| Crystal | Case | Theory | Remark | Result |
|---|---|---|---|---|
| dried a-SiO2 with strained, exposed Si sites and 1.4 free OH/nm² | MoCl5 adsorbed on a full inhibitor layer of (dimethylamino)trimethylsilane (bound by SiMe3(NMe2) → SiC3H9* + C2H6N*; 0.7 per nm²), A = 1.45 nm², P = 10 Pa | transition-state theory on rev-vdW-DF2//r2SCAN+rVV10 | not checked against measurements; one patch of a glass that a learned potential made; the slab has a lower form; with estimated vibrations | log10 of the equilibrium fractional coverage by the intact molecule, ignoring reactions (400 °C) -7.3 |
| non-crystalline Si3N4 with 4.3 surface NH2 and 4.3 surface NH per square nanometer | 1,3-dimethylimidazol-2-ylidene adsorbed, A = 1.16 nm², P = 10 Pa | transition-state theory on ωB97M-V//r2SCAN+rVV10 | not checked against measurements; one patch of a glass that a learned potential made; the slab has a lower form | log10 of the equilibrium fractional coverage by the intact molecule, ignoring reactions (250 °C) -3.3 |
| clean (110) surface of tungsten | (cyclopentadienyl)tris(dimethylamido)hafnium adsorbed on a full inhibitor layer of hexafluoroacetylacetone (enol) (bound by Hhfac → C5HO2F6* + ½ H2; 2.0 per nm²), less one molecule per cell,, A = 1.48 nm², P = 10 Pa | transition-state theory on r2SCAN+rVV10 | not checked against measurements; with estimated vibrations | log10 of the equilibrium fractional coverage by the intact molecule, ignoring reactions (250 °C) 0.0 |
| bare Ru(0001) | dicarbonyl(cyclopentadienyl)(ethyl)ruthenium adsorbed on a full inhibitor layer of (dimethylamino)trimethylsilane (bound by SiMe3(NMe2) → SiC5H14N* + ½ H2; 1.9 per nm²), less one molecule per cell,, 1.57 nm² cell, gas at 10 Pa | transition-state theory on r2SCAN+rVV10 | not checked against measurements; with estimated vibrations | log10 of the equilibrium fractional coverage by the intact molecule, ignoring reactions (250 °C) 0.0 |